DFT results

Crystal  Symmetry  System  Theory  Remark  Result
GaAs  F-43m  Sb on As's site at the Ga core of the perfect 60° dislocation, Burgers vector 1/2⟨110⟩, line along ⟨110⟩, glide plane (111), core structure: glide set, with a 5/7 ring and a single period, one defect per 16.0 Å of line  HSE06 on r2SCAN geometries  the same calculation in r2SCAN missed its lab check in Si  binding energy to the dislocation in charge state 0 (positive = attractive) 0.55 eV
solid Al(C4H11N)(StBu)3 (C4H11N has SMILES CCN(C)C)  -  8-formula-unit primitive cell of the Pbca molecular solid  r2SCAN+rVV10//rev-vdW-DF2  the same calculation in rev-vdW-DF2 missed its lab check on differences between like compounds  static energy of sublimation ΔE_sub, phonons and molecular vibrations excluded 145.9 kJ/mol; sublimation enthalpy at 298 K, estimated as the static lattice energy magnitude minus 2RT 141.0 kJ/mol
bare Cu2O(111)  -  Si atom (in Cl4Si2; bonded to 2 Cl and Si, and to O of the surface; one of 2 alike) of reacted Si2Cl6 (split into Cl4Si2 (on Cu and O) and 2 × Cl (on Cu)), coverage 0.81 per nm²  HSE06 ΔSCF on r2SCAN+rVV10 geometries  its lab check passed, but had no case like this; another termination may be more stable; the surface is metastable, as it has a lower form; other products may be lower; less sure, as electrons probably drifted into a level that the hole pulls down  Si 2p3/2 binding energy (referenced to the vacuum level of the adsorbate-free surface, calibrated to one measured line) 107.28 eV
pristine p(2×2)-reconstructed Ge(100) with buckled dimers  -  C atom (bonded to 3 C) of intact adsorbed Pt(MeCp)Me3, coverage 0.78 × 10¹⁴ cm⁻²  PBEsol ΔSCF on r2SCAN+rVV10 geometries  not checked against measurements; partly dissociated, with a bond stretched by over 18%; at best metastable, as a reacted form is lower; less sure, as electrons probably drifted into a level that the hole pulls down  core-level C 1s binding-energy shift (relative to C bonded to 3 C and Pt in gaseous Pt(MeCp)Me3) -1.38 eV
crystalline MgF2  P42/mnm  etch reaction MgF2(s) + 2 iPrOH(g) → Mg(OiPr)2(g) + 2 HF(g)  ωB97M-V//r2SCAN+rVV10  only r2SCAN+rVV10 has a lab check's verdict  overall reaction energy per atom removed 5.49 eV
amorphous HfO2 on single-layer WSe2  -  O atom (bonded to 1 H at 0.96 Å and 2 Hf at 2.13 Å; bonded to the added H; 1.6 Å into the amorphous HfO2 from the interface) at an O vacancy with added H (charge +3; 0.9 Å into the amorphous HfO2 from the interface) in a stack  PBEsol ΔSCF on HSE06+D3(BJ) geometries  atoms' shifts narrowly missed their lab check; one small model of the interface; includes a wider rearrangement of the stack; an unsure alignment; atoms move off their sites; the passivant doesn't stay bonded at the defect  XPS binding-energy shift of O 1s from the same atom's defect-free value 2.65 eV; O 1s binding-energy shift excluding final-state screening, vs. the same atom with no defect 1.90 eV; final-state term of ΔE_B(O 1s) relative to the same atom in the defect-free model 0.75 eV
amorphous In-Zn oxide (In:Zn = 5:1)  -  O atom (bonded to 3 In; 3.00 Å from the defect) at an O vacancy holding one H (charge -1; as H on metal; the missing O was bonded to 3 In; nearest metals In at 1.8 Å, In at 2.1 Å, In at 2.4 Å, In at 3.4 Å and In at 3.6 Å)  LAK on r2SCAN geometries  such values missed their lab check; a learned potential made the glass; it may ionize in a larger cell; metals trap two of the electrons, and in HSE06 such forms are almost never as stable as charge +1  C_Q (e²qQ/h) of ¹⁷O 4.50 MHz
β-Si3N4  P63/m  B on Si's site next to Mg on Si's site, charge 0, spin 1/2, about C1 symmetry, nucleus: B with 3 N at 1.48 to 1.50 Å, part of the defect, 2.75 Å from the atom with the most spin  HSE06 hybrid DFT  -  ¹¹B quadrupolar coupling constant C_Q 3.41 MHz; EFG asymmetry parameter η 0.08; spin density integrated over the atom's Voronoi cell 0.000 electrons; p-projected spin magnetization within the atom's PAW sphere -0.003 electrons
decomposition of *Rh(CH2CHCH2)3 to *Rh(CH2CHCH2)2 and *CH2CHCH2 on NH-modified Rh(211) (NH coverage 7.9 nm⁻²)  -  surface cell area 1.78 nm²  harmonic transition-state theory on RPBE//rev-vdW-DF2  an adsorbed state may be short-lived; may be too fast, as any rise to the separated fragments isn't counted; the reactant is unbound in this method, so this means little  log10 k_f(200 °C) in s⁻¹ 11.1; log10 k_f(300 °C) in s⁻¹ 11.4; log10 k_f(400 °C) in s⁻¹ 11.7
amorphous multicomponent oxide with In, Ga and Zn cations in a mole ratio of 3:1:1  -  O atom (bonded to 3 In and 1 Zn; 3.85 Å from the defect) at interstitial H (charge +1; as a hydroxyl; nearest metals In at 2.3 Å, In at 2.6 Å, In at 2.7 Å, In at 2.9 Å and In at 3.3 Å)  r2SCAN meta-GGA  such values missed their lab check; a learned potential made the glass; includes a lasting rearrangement of the glass  C_Q (e²qQ/h) of ¹⁷O -1.44 MHz; EFG asymmetry parameter η 0.75
germanium telluride  R3m, No. 160  polar rhombohedral structure, in biaxial tension in (0001), equal strains in the plane, free along its normal  DFT (PBEsol)  past the first instability in r2SCAN  true stress averaged over the two in-plane directions at ε_biax = 12% 6.41 GPa; true stress averaged over the two in-plane directions at ε_biax = 14% 6.93 GPa; true stress averaged over the two in-plane directions at ε_biax = 16% 7.21 GPa; true stress averaged over the two in-plane directions at ε_biax = 18% 7.17 GPa
isolated Ta(ads) on biaxially strained Ir(111) (ε = −1.5%, compressive)  -  -  DFT (PBEsol)  not checked against measurements  E_a for hopping along the fast-diffusion direction 0.551 eV
In at the coincidence interface of Cu(111) with two sheets of graphene  -  area per solute 0.66 nm², commensurate at 12:13 surface cells, twist angle of 16.1°, in-plane strains of -1.5% and -1.5% in the graphene  r2SCAN+rVV10  the same calculation in r2SCAN missed its lab check; an idealized interface, with no sites tried inside the graphene  Rice-Wang change in work of separation per solute atom, solute on the Cu fracture surface (negative if embrittling) -0.29 eV; change in the Griffith work of interfacial separation due to the solute (solute on the Cu fracture surface) -0.07 J/m^2
H diffusion along the coincidence interface of Mo(110) with Ta-terminated WC-type TaN(0001)  -  matched at 15:14 surface cells, rotated by 0.4°, TaN strained by 1.4% and -0.7%  r2SCAN meta-GGA  this method missed its lab check; an idealized interface  hydrogen interstitial migration energy in the [-111] direction 0.74 eV; hydrogen interstitial migration energy in the [1-12] direction 0.71 eV
loss of one H from AlH2(N(CH3)3)* to form AlH(N(CH3)3)* and H* on mixed Al/Ru-terminated RuAl(110)  -  -  optB88-vdW//rev-vdW-DF2  this method puts whole depositions too far uphill  energy of reaction with all species adsorbed separately -0.03 eV
excess Hf atom in non-crystalline TiN  -  relaxed from the largest voids, site-averaged  RPBE on r2SCAN geometries  the same calculation in r2SCAN missed its lab check; a learned potential made the glass; an estimate, as the glass settled further at some sites; single hops understate the barrier to diffusion  solution energy at the transition state of the lowest-barrier hop (bulk Hf reference) 0.80 eV